DFT results

RhTaBaO6 (space group P312, No. 149)
functional: PBEsol+SOC
magnetic moment: 0.2 μB/atom